Computed values

Sr₂Ag₂Te in R3̄m, rhombohedral
functional: r2SCAN+rVV10
E_form: -0.90 eV per atom

HCN in Imm2
functional: r2SCAN+rVV10
E_form: 0.32 eV per atom

Sr₂RhTl₇ in P4mm, tetragonal
functional: r2SCAN
magnetic moment per atom: 0.00 μB/atom

MoGeSi in I4mm, tetragonal, element: Ge
functional: r2SCAN, harmonic
lowest Γ-point optical phonon frequency (r2SCAN, negative if imaginary): 198 cm⁻¹
maximum Γ-point phonon frequency ω_max (r²SCAN, no non-analytic term correction): 366 cm⁻¹
lowest phonon frequency at cell-doubling wave vectors from r2SCAN (negative values denote imaginary modes): 145 cm⁻¹
frequency of the leading phonon instability in r²SCAN (negative, 0 if no mode is unstable): 0 cm⁻¹
highest r2SCAN phonon frequency: 380 cm⁻¹
r2SCAN phonon frequency averaged over all modes: 237 cm⁻¹